Simulation summary

When the (11-20) surface of CsRbHCl (space group R3m) (4.5 Å film) is calculated with hybrid DFT (HSE06), the ionisation energy is 4.37 eV.
When the (100) surface of Hg5Se2Te3 (space group I-4m2) (6.8 Å film) is calculated with hybrid DFT (HSE06), the conduction band minimum below the vacuum level is 4.26 eV.
When the tetragonal Zr2AgAl (100) surface (space group I4/mmm) (thickness t = 6.4 Å) is calculated with mBEEF (remark: doubtful: it includes the strain energy of another functional's geometry), the surface energy γ is 1.53 J m⁻².
We ran MS0 on FeTa2O6 (space group C2/m) and found that its magnetic moment is 0.44 Bohr magnetons per atom.
When a neutral Pd monovacancy (site 1 of 2) in monoclinic Ba8Pt2Pd3 (space group C2/m) (26-atom supercell) is calculated with r2SCAN+SOC, the density of electronic states g(E) within roughly 0.4 eV on either side of the Fermi level is 0.577 states/eV per atom.
When orthorhombic SrZn2Al5 (space group Immm) is calculated with DFT (r2SCAN), the density of electronic states g(E) within roughly 0.2 eV on either side of the Fermi level is 0.228 states/eV per atom.
When a substitutional As impurity at the Ge site in trigonal GaGeSb (space group P-3m1) (1 in every 8 substituted) is calculated with DFT (r2SCAN), the substitutional energy is 0.43 eV.
We ran DFT (PBEsol) on the (100) surface of LaTiGe (space group P4/nmm) (8.2 Å film) and found that its density of electronic states g(E) within roughly 0.2 eV on either side of the Fermi level is 0.945 states/eV per atom, its spin polarization ratio near the Fermi energy is -8.13 % and its maximum site-projected spin moment is 0.434 Bohr magnetons.
When a substitutional Br impurity at the O site in tetragonal magnesium aluminium oxide (space group I41/amd) (1 in every 16 substituted) is calculated with DFT (r2SCAN), the computed max. energy gap near E_F is 5.183 eV and the computed HOMO-LUMO gap is 0.000 eV.
We ran optPBE-vdW on the rhombohedral BaAuZnIn (11-20) surface (space group R3m) (thickness t = 6.8 Å) (remark: doubtful: it includes the strain energy of another functional's geometry) and found that its surface energy γ is 0.60 J m⁻².
When the (100) surface of InGa3Al2N6 (space group C2) (9.6 Å film) is calculated with optPBE-vdW, the conduction band minimum below the vacuum level is 4.40 eV.
When a substitutional Si impurity at the N site (next to 2 Ga and 2 In) in monoclinic In2Ga2AlN5 (space group Cm) (1 in every 25 substituted) is calculated with DFT (PBEsol), the M_tot per cell is 1 Bohr magnetons and the maximum site-projected spin moment is 0.183 Bohr magnetons.
We ran hybrid DFT (HSE06) on a substitutional Pt impurity at the Ti site (site 1 of 2) in Ni3Ti-type TiPd3 (1 in every 12 substituted) and found that its density of electronic states g(E) within roughly 0.4 eV on either side of the Fermi level is 0.248 states/eV per atom.
We ran DFT (PBEsol) on the orthorhombic V4Ni2P3 (010) surface (space group Amm2) (thickness t = 20.9 Å) and found that its density of electronic states g(E) within roughly 0.2 eV on either side of the Fermi level is 0.838 states/eV per atom.
We ran HISS on a substitutional Ag impurity at the Pd site (14-fold site) in tetragonal Pd3Si (space group I-4) (4.17% Ag doping) and found that its density of electronic states g(E) within roughly 0.4 eV on either side of the Fermi level is 0.289 states/eV per atom.
When monoclinic Ta4Os3Ru (space group C2) is calculated with PET-MAD-S 1.6 (machine-learned potential), the incompressibility is 204 GPa.
We ran DFT (r2SCAN) on a neutral Fe vacancy in FeTi2O5 (space group Cmcm) (48-atom cell, from the pure elements) and found that its E_form is 0.66 eV.
When S substituting for Se in Sb3Se2 (space group R-3m) (1 in 14) is calculated with rVV10, the density of electronic states g(E) within roughly 0.4 eV on either side of the Fermi level is 0.568 states/eV per atom.
We ran hybrid DFT (HSE06) on the neutral F self-interstitial in trigonal NaCaYF6 (space group P3) (27-atom supercell) and found that its computed max. energy gap near E_F is 6.195 eV, its computed HOMO-LUMO gap is 3.731 eV, its M_tot per cell is 1 Bohr magnetons and its maximum site-projected spin moment is 0.674 Bohr magnetons.
When a neutral Pu monovacancy in orthorhombic PuPt (space group Cmcm) (24-atom supercell) is calculated with DFT (LDA), the density of electronic states g(E) within roughly 0.4 eV on either side of the Fermi level is 3.167 states/eV per atom, the spin polarization ratio near the Fermi energy is 85.61 %, the M_tot per cell is 57.66 Bohr magnetons and the maximum site-projected spin moment is 4.750 Bohr magnetons.
We ran BEEF-vdW on cubic LaAg4Sn (space group F-43m) and found that its density of electronic states g(E) within roughly 0.4 eV on either side of the Fermi level is 0.583 states/eV per atom.
When tetragonal Co2Pt3Cu (space group P4/mmm) is calculated with SevenNet-l3i5 (machine-learned potential), the incompressibility is 197 GPa.
We ran HISS on the (10-10) surface of ScAu2Zn2Ga (space group P-3m1) (11.6 Å film) and found that its density of electronic states g(E) within roughly 0.2 eV on either side of the Fermi level is 0.279 states/eV per atom.
We ran optPBE-vdW on the (100) surface of AcOCl (space group P4/nmm) (6.3 Å film) and found that its conduction band minimum below the vacuum level is 2.14 eV.